DFT results

Q: What does r2SCAN on HSE06 geometries give for a F interstitial (Fᵢ) in quartz (silica) (P3₂21) (charge 0, spin 1/2, about C1 symmetry, nucleus: O with 2 Si at 1.60 to 1.62 Å, 2.57 Å from the atom with the most spin) (remark: in a test radical the isotropic part was over 25% off the all-electron value)?
A: The ¹⁷O hyperfine coupling (Axx + Ayy + Azz)/3 is -13.9 MHz and the ¹⁷O axial hyperfine parameter b with A∥ = a + 2b is -7.84 MHz.

Q: What does rev-vdW-DF2 give for MoF₆ on H/Mo(321) at an H precoverage of 10.8 atoms/nm² (slab area 1.11 × 10⁻¹⁴ cm² per cell) (remark: an adsorbed state may be short-lived; a ligand has nearly left the adsorbed molecule)?
A: The d_min(Mo_ads-Mo_surf) is 2.55 angstrom, the d_min(F–Mo), adsorbate F to surface Mo is 2.12 angstrom and the r_max(Mo–F), adsorbate-internal bonds is 2.37 angstrom.

Q: What does transition-state theory on optB88-vdW//r2SCAN+rVV10 give for tricarbonyl(1,3-cyclohexadiene)ruthenium adsorbed on a full inhibitor layer of acetic acid (bound by AcOH → C2H3O2* + ½ H2; 7.6 per nm²), less one molecule per cell, on bare Ru(0001) (1.57 nm² cell) (remark: not checked against measurements; with estimated vibrations)?
A: The common logarithm of k_des in s⁻¹ for the molecularly adsorbed species leaving intact at 150 °C is 11.9.

Task: estimate the B2GP-PLYP-D3(BJ)//ωB97X-D3(BJ) result for the gas-phase ion-pair formation e⁻ + AlMe(dmae) → AlMe⁺ + dmae⁻ + e⁻ (dmae: 2-dimethylaminoethoxo) (remark: not checked against measurements).
Answer: thermochemical threshold Eth(0 K) 10.05 eV

Task: estimate the r2SCAN result for an In atom (with a share of the trapped electrons; neighbours O at 2.01, 2.17 and 2.22 Å; nearest metal In at 2.81 Å; 2.04 Å from the defect) at an O vacancy (charge 0; the missing O was bonded to 3 In and 1 Zn; nearest metals In at 1.5 Å, In at 2.0 Å, In at 2.4 Å, Zn at 2.5 Å and Zn at 3.1 Å) in am-InGaZnO₄ (remark: not checked against measurements; a learned potential made the glass; with the core hole its sign may differ).
Answer: In 1s binding energy shift without final-state effects, relative to the In average in the defect-free film 0.08 eV and initial-state In 1s core-level binding energy shift relative to the same atom in the defect-free structure 0.15 eV

Task: estimate the r2SCAN result for a Zn atom (bonded to 4 O; 3.30 Å from the defect) at interstitial H (charge +1; as a hydroxyl; nearest metals In at 2.5 Å, Zn at 2.5 Å, Zn at 2.5 Å, Zn at 2.7 Å and In at 2.8 Å) in amorphous In-Ga-Zn oxide (In:Ga:Zn = 1:1:4) (remark: such values missed their lab check; a learned potential made the glass; includes a lasting rearrangement of the glass).
Answer: ⁶⁷Zn NQCC (C_Q) 27.0 MHz and asymmetry ηQ of the quadrupole coupling tensor 0.34

Q: What does r2SCAN-D4//PBE0-D3(BJ) give for the gas-phase reaction Al(dmap)Cl2 → AlHCl2 + CH3N(CH3)CH2C(CH3)O (dmap: 1-dimethylamino-2-propoxide) (remark: the same calculation in ωB97M-V missed its lab check on main-group barriers; the saddle lies below the separated products)?
A: The ΔH‡_298 (single step) is 231.6 kJ/mol.

Q: What does PBEsol give for a single Cu adatom at a close-packed step on Cu(100) with 50% Ni in the edge row, at every other site (remark: the added element's arrangement is assumed)?
A: The total-energy difference, adatom at the base of the step minus adatom on the terrace is -0.533 eV.

Q: What does transition-state theory on optB88-vdW//r2SCAN+rVV10 give for the reaction O-H* + Ru(tmm)(CO)3 → O-Ru(CO)3(tmm·H)* (Ru(tmm)(CO)3 = tricarbonyl(trimethylenemethane)ruthenium) at a full inhibitor layer of butylphosphonic acid (bound by BuPO3H2 + OH* → PC4H10O3* + H2O; 3.3 per nm²), less one molecule per cell, on amorphous HfO₂ surface with an OH density of 6.7 nm⁻² (1.19 nm² supercell, gas pressure 10 Pa) (remark: not checked against measurements; from a constrained structure, not a true saddle; one patch of a glass that a learned potential made; the true top may be higher; with estimated vibrations)?
A: The Arrhenius activation energy for reaction from the adsorbed state (250 °C) is 1.15 eV, the log10 k_fwd (k_fwd in s⁻¹, adsorbed reactant) at 250 °C is 0.8 and the base-10 logarithm of the per-site forward rate in s⁻¹ at 250 °C, assuming no reverse reaction is -3.0.

Q: What does r2SCAN+rVV10 give for pyrrole adsorbed on TiN(111), with a full layer of NH in the places of the next N (coverage 1.08 per nm², intact) (remark: an idealized termination)?
A: The Bader net charge on the adsorbed molecule or its fragments is -0.03 e and the adsorption-induced work function change is 0.80 eV.

Q: What does B3LYP-D4/C-PCM give for the transition state in the aqueous cleavage of the V-O bond of VO(OH)2-OVO(OH)2 (a cluster model of V2O5) by OH⁻ (3 further explicit waters, etchant at 1 mol/L, hydrolysis; at this point: V-O breaks)?
A: The V–O distance to the leaving group is 2.522 angstrom and the modulus of the imaginary frequency ωi is 66 cm^-1.

Q: What does HSE06-D3//r2SCAN+rVV10 give for HCl on fluorinated α-Al₂O₃(0001), terminal F density 5.1 nm⁻², bridging F density 5.1 nm⁻² (not dissociated, surface concentration 0.73E14 cm-2) (remark: not checked against measurements)?
A: The adsorption energy, defined as E(adsorbate/surface) − E(surface) − E(free adsorbate) is -0.39 eV.